First-principles data

When WMnFeGa (space group P-43m, cubic) is calculated with AM05, the energy relative to the F-43m order is 23.12 meV/atom. We ran SevenNet-0 (machine-learned potential) on NaLi5Se6 (space group R32, rhombohedral) (remark: without LO-TO splitting) and found that its highest zone-center phonon frequency is 261 cm⁻¹. We ran r²SCAN on Sc2Se3 (space group Immm, orthorhombic) (at the lattice parameters of Ag2Se3) and found that its mean distance to the nearest neighbour is 2.611 Å and its mean distance from the Sc site to its 6 nearest neighbours is 2.743 Å. We ran HSE on Pb3Zn2STe4 (space group R3m) (at 1.5 GPa) and found that its theoretical smallest direct gap is 1.382 eV.